Within scalar-relativistic CCSD(T), an isolated neutral In–Xe atom pair (energies in the center-of-mass system, collision at zero impact parameter, lowest state found) (remark: not checked against measurements) is found to have a minimum interatomic separation R_min in a collision at 1 eV of 2.674 angstrom, a minimum interatomic separation R_min in a collision at 3 eV of 2.334 angstrom, a minimum interatomic separation R_min in a collision at 10 eV of 1.955 angstrom, a minimum interatomic separation R_min in a collision at 30 eV of 1.618 angstrom, a minimum interatomic separation R_min in a collision at 100 eV of 1.277 angstrom and a minimum interatomic separation R_min in a collision at 300 eV of 1.010 angstrom.
Within HISS, interstitial molecular O₂ in amorphous indium zinc oxide (In:Zn = 1:1) (void-adjacent site where it sits as triplet O₂ in charge state 0, neither O bonded to a metal, EF at the CBM, relative to O₂ gas) (remark: a learned potential made the glass; not checked against measurements, and a related check on crystals missed; without dispersion; one site in one model) is found to have a formation energy of the defect in the 0 charge state of 0.90 eV, a formation energy of the defect in the -1 charge state of -0.01 eV and a formation energy of the defect in the -2 charge state of -0.34 eV.
Within LAK on r²SCAN geometries, a Ga atom (bonded to 4 O; 3.99 Å from the defect) at an O vacancy (charge 0; the missing O was bonded to 2 In and 2 Zn; nearest metals Zn at 1.7 Å, In at 1.9 Å, In at 2.1 Å, Zn at 2.6 Å and Zn at 3.2 Å) in amorphous InGaZnO4 (cooled at 270 K/ps) (remark: such values missed their lab check; a learned potential made the glass) is found to have a ⁷¹Ga quadrupole coupling constant (C_Q) of 14.1 MHz.
Within harmonic transition-state theory on RPBE//rev-vdW-DF2, the reaction Mo(N(CH3)2)4* → Mo(CH3NCH2)(N(CH3)2)3* + H* on Mo(111) is found to have a log10 of the forward rate coefficient in s⁻¹ at 200 °C of 11.7, a log10 of the forward rate coefficient in s⁻¹ at 300 °C of 11.8, a log10 of the forward rate coefficient in s⁻¹ at 400 °C of 11.9, a log10(k_rev/s⁻¹) at 300 °C, per site at unit coverages of 4.5 and a log10 of the reactive sticking probability at 300 °C of -6.5.
Within rev-vdW-DF2, an adlayer of AlCl on Al-terminated RuAl(100) (1.07 nm² cell) is found to have a work function at a coverage of 5.6 per nm² of 4.54 eV, a Bader net charge per adsorbed species (mean) at 5.6/nm² of -0.22 e, a work function at a coverage of 6.5 per nm² of 5.56 eV, a Bader net charge per adsorbed species (mean) at 6.5/nm² of -0.19 e, a work function at a coverage of 8.4 per nm² of 5.11 eV and a Bader net charge per adsorbed species (mean) at 8.4/nm² of -0.12 e.
Within HISS + transition-state theory with a kT/h prefactor, ordinary oxygen site in the vicinity of the interface of amorphous HfO₂ on amorphous InGaZn₄O₇ (4.0 Å into the amorphous InGaZn4O7 from interface 2, total charge +1, reaction: O-H → H on another O, sought towards the channel's middle) (remark: one path at one site in one model; not checked against measurements) is found to have a log10 kf (kf in s⁻¹, ZPE-corrected) at 125 °C of 10.1 and a log10 kf (kf in s⁻¹, ZPE-corrected) at 400 °C of 11.5.
Within a collision-limit estimate on r²SCAN-D4//PBE0-D3(BJ) with Lindemann falloff, the gas-phase reaction Al(CH3CH(CH3)O)I2 → Al(CH3CH(CH3)O)I + I (remark: not checked against measurements) is found to have a common logarithm of an upper bound to k in s⁻¹ at 300 °C, N₂ bath gas at 100 Pa of -12.5.
the gas-phase reaction Zr(MeCp)(OiPr)3 → Zr(MeCp)(OH)(OiPr)2 + propene was studied in ωB97M-V//PBE0-D3(BJ) (remark: not checked against measurements), where its enthalpy change of the reaction at 298 K equals 71.6 kJ/mol, its reaction Gibbs free energy at 298 K and 1 bar equals 16 kJ/mol, its reaction Gibbs free energy at 500 K and 1 bar equals -25 kJ/mol and its reaction Gibbs free energy at 700 K and 1 bar equals -66 kJ/mol.
Within r²SCAN, Ga on Zn's site next to Sn on Zn's site in wurtzite ZnO in P63mc (charge +1, atom: Sn with 4 O at 2.12 to 2.47 Å, part of the defect) is found to have a ground-state q_Bader(Sn) of 1.53 e.
Within HSE, the complex formed by a Zr dopant on a Si site and a Si vacancy in α-quartz SiO₂ in #154 (charge -1, spin 1/2, about C1 symmetry, nucleus: Si with 4 O at 1.61 Å, 3.26 Å from the atom with the most spin) (remark: the isotropic part lacks core polarization) is found to have a weakest principal silicon-29 hyperfine coupling of -0.36 MHz, a ²⁹Si principal hyperfine coupling constant (intermediate in magnitude) of 0.60 MHz and a silicon-29 hyperfine interaction along the principal axis of strongest coupling of 0.71 MHz.
Within rev-vdW-DF2, the band of the bend of OH bonded to Ga (6 modes per cell) on GaN(10-10), with one OH on each top Ga and one H on each top N (1.0 nm² cell) is found to have an intensity-weighted band centre (harmonic) of 942 cm^-1.
the elementary step *Al(N(CH₃)₂)I → *Al(N(CH₃)₂) + *I on the Al termination of γ-TiAl(110) was studied in optB88-vdW//rev-vdW-DF2 (remark: this method puts whole depositions too far uphill), where its ΔE_rxn (species adsorbed separately) equals 0.76 eV.
Within ωB97M-V//ωB97X-D3(BJ), the gas-phase dissociative ionization e⁻ + MoO(NH2)2 → Mo(NH2)2⁺ + O + 2 e⁻ (remark: not checked against measurements; a ground state's spin is unsure) is found to have a thermochemical threshold Eth(0 K) of 13.36 eV.
Within PBEsol ΔSCF on r²SCAN geometries, the complex formed by antisite O on the N sublattice and interstitial H in Si₂N₂O in #36 (charge 0, atom: N with 3 Si at 1.70 to 1.71 Å, 4.1 Å from the defect) (remark: such values missed their lab check) is found to have a change in nitrogen 1s binding energy from its perfect-crystal value of -0.17 eV.
the gas-phase ion-pair formation e⁻ + IrCl(OH) → IrCl⁺ + OH⁻ + e⁻ was studied in B2GP-PLYP-D3(BJ)//ωB97X-D3(BJ) (remark: not checked against measurements), where its thermochemical threshold Eth(0 K) equals 11.16 eV.
the gas-phase bond fission of OsO₂Cl₂ yielding OsOCl₂ + O was studied in B2GP-PLYP-D3(BJ)//ωB97X-D3(BJ) (remark: not checked against measurements), where its bond strength (BDE, 0 K) equals 4.94 eV.
an isolated pair of neutral H and Sr atoms (lowest electronic state found, classical scattering by the repulsive part of the potential, by centre-of-mass energy) was studied in scalar-relativistic ωB97M-V (remark: not checked against measurements), where its diffusion cross section at 100 eV equals 1.12 Å², its diffusion cross section at 300 eV equals 0.479 Å², its diffusion cross section at 1000 eV equals 0.156 Å² and its diffusion cross section at 3000 eV equals 0.0493 Å².
molybdenum impurity at the Σ5 (310)[001] symmetric tilt boundary in fcc rhodium (substitutional at Rh site, 4.38 solute atoms/nm²) was studied in r²SCAN, where its shortest Mo-Rh contact equals 2.61 angstrom, its Bader charge qB of the Mo impurity equals 1.10 e and its solute-induced expansion normal to the boundary (relative to the clean boundary) equals 0.04 angstrom.
An O atom (bonded to 1 In and 2 Ga; to 1 In, 2 Ga and 1 Zn without the defect; 3.84 Å from the defect) at interstitial H (charge -1; as a hydroxyl; nearest metals Ga at 2.5 Å, In at 2.5 Å, Ga at 2.6 Å, Ga at 3.0 Å and Ga at 3.0 Å) in amorphous InGaZnO_x (In/Ga/Zn molar ratio 2/3/1) was studied in HSE06 on r²SCAN geometries (remark: such values missed their lab check; a learned potential made the glass; it may ionize in a larger cell; metals trap two of the electrons, and in HSE06 such forms are almost never as stable as charge +1), where its ¹⁷O quadrupole coupling C_Q (eQV_zz/h) equals 4.56 MHz.
SiMe3Cl adsorbed on bare β-Si3N4(0001) (coverage 0.67 per nm², reacted: split into SiC3H8 (on N and Si), H (on N) and Cl (on Si), 1 Si-Cl and 1 C-H bonds opened) was studied in rev-vdW-DF2//r²SCAN+rVV10 (remark: not checked against measurements; the surface is metastable, as it has a lower form; other products may be lower), where its reaction energy for chemisorption from the gas, with reaction at the surface (negative = exothermic) equals -4.33 eV.
The reaction Si-N + HF → Si-F + H-N of one molecule with one Si-N bond in amorphous Si₄₆N₃₂C₂₆H₂₈ (SiCN:H, [H] = 21 at.%) (cleavage of one 1.77 Å bond selected for a low-lying TS, attacked Si coordinated to 1 H and 3 N, departing N to 3 Si at 113° and 116° relative to the cleaved bond) was studied in r²SCAN+rVV10 (remark: not checked against measurements; the glass is a bond-switching model; this glass's gap and easiest reactions may be those of defects), where its ΔE(free molecule + empty glass → pre-reaction complex) equals -0.54 eV.
Pt₂Mo in #71 was studied in LAK (remark: not checked against measurements; the lattice has imaginary phonons at 295 K in one or more functionals), where its G/A (ballistic) across (001) equals 0.604 ×10¹⁵ S/m², its G/A (ballistic) across (100) equals 1.23 ×10¹⁵ S/m², its G/A (ballistic) across (010) equals 0.752 ×10¹⁵ S/m², its G/A (ballistic) across (110) equals 1.09 ×10¹⁵ S/m², its G/A (ballistic) across (101) equals 1.19 ×10¹⁵ S/m² and its G/A (ballistic) across (011) equals 0.722 ×10¹⁵ S/m².
layered hexagonal ZnO doped with 4.17 cat% Ca, held flat (cell and ions relaxed to zero stress, single Zn₄₆Ca₂O₄₈ SQS cell) was studied in r²SCAN+rVV10, where its average Bader charge of Zn equals 1.31 e, its average Bader charge of Ca equals 1.52 e and its average Bader charge of O equals -1.32 e.
Within r²SCAN, Ni hopping between interstitial positions in Mo₂N in #141 (remark: not checked against measurements; the host's order may not be its lowest; the perfect host can distort, which makes this less sure; a lower, rearranged form of the interstitial may be missing) is found to have an activation energy for migration in three dimensions of 2.02 eV and a solution energy at the highest saddle point, relative to bulk Ni of 4.31 eV.
Within r²SCAN, Te on Si's site in diamond cubic Si in Fd-3m (charge +1, 1 unpaired electron) (remark: sensitive to a small gap between the defect's levels) is found to have a Te self-force constant along the softest principal axis of 8.4 eV/Å², an on-site force constant of Te along the intermediate principal axis of 8.4 eV/Å² and an on-site IFC of Te (stiffest axis) of 9.2 eV/Å².
Within ωB97M(2)//PBE0-D3(BJ), the gas-phase reaction W(NMe2)5 → WH(NMe2)4 + MeN=CH2 (remark: not checked against measurements; the saddle lies below the separated products) is found to have a ΔH‡_298K for a single step of 127.2 kJ/mol.
A Cl atom (in ClMoO2; bonded to Mo) of the adsorbed product of the step Si-H* + MoO2Cl2 → Si-MoO2Cl* + HCl on H-terminated Si₀.₅Ge₀.₅(100)-(2×1) (one H per dimer atom) (at a coverage of 0.82/nm²) was studied in r²SCAN ΔSCF on r²SCAN+rVV10 geometries (remark: not checked against measurements; one random arrangement of the alloy; the product may have lower forms; less sure, as electrons probably drifted into a level that the hole pulls down), where its Cl 2p3/2 core-level shift (CLS) from the line of Cl bound to Mo in gas-phase MoO₂Cl₂ equals -2.77 eV and its Cl 2p3/2 core-level shift minus its initial-state part, relative to Cl bonded to Mo in gas-phase MoO₂Cl₂ equals -2.02 eV.
Within scalar-relativistic r²SCAN, an isolated neutral Fe–Hg atom pair (lowest electronic state identified) is found to have an E_HOMO at R = 2.4 Å of -3.60 eV and an E_HOMO at R = 2.6 Å of -3.92 eV.
the aqueous Ti(OH)₂F-OTi(OH)₃ + H₂O₂ reaction (Ti–O cleaved, etchant O–O bond preserved, TiO₂ cluster model) (with 3 extra explicit water molecules and 1 M etchant, route where the new group first attaches to the metal) was studied in PBE0-D3(BJ)/SMD//B3LYP-D4 (remark: this method missed its lab check; the metal has fewer neighbors than in many solids, so may react far more easily than its film; the metal may hold too few waters; ωB97M-V's barriers on metals are below measured ones; forms with a further bridge, which can be much lower, were left out), where its Gibbs energy of activation at 25 °C taken as the largest increase from the reactants or any preceding minimum equals 51.0 kJ/mol and its log10 of the per-bond transition state theory rate in s⁻¹ at 25 °C in 1 M etchant equals 3.9.
Within GGA-PBEsol, Ba:HfO₂ in the antipolar Pbca phase, 9.38 cation% Ba, with compensating V_O on 4.69% of O sites (cell and ions relaxed to zero stress, single Hf₂₉Ba₃O₆₁ SQS cell) (remark: not checked against measurements) is found to have a short lattice constant of the pseudocubic cell of 5.036 angstrom, a pseudocubic lattice parameter bpc, with apc ≤ bpc ≤ cpc of 5.141 angstrom and a longest edge of the pseudocubic cell of 5.269 angstrom.
Within HSE06-D3(BJ)//r²SCAN+rVV10, the reaction O-H* + Hf(OiPr)4 → O-Hf(OiPr)3* + iPrOH (Hf(OiPr)4 = tetraisopropoxohafnium) on wurtzite-structure (B4) CoO(0001) with 5.7 bridging OH per nm², standing in for the native oxide of cobalt (slab cell with a surface area of 1.40 nm²) (remark: r2SCAN+rVV10 missed its lab check on barriers) is found to have a transition-state energy referenced to the reactants at infinite separation of -2.31 eV.
Within RPBE//PBE0-D3(BJ), the gas-phase reaction CH2F2 → CHF + HF (remark: the same calculation in ωB97M-V missed its lab check on main-group barriers; the saddle lies below the separated products) is found to have an activation enthalpy ΔH‡ at 298 K, one step of 286.2 kJ/mol.